First-principles data

Within DD-r²SCANH with spin-orbit coupling, LiTaF₆ (lithium hexafluorotantalate) (No. 148) is found to have a calculated energy band gap of 12.03 eV.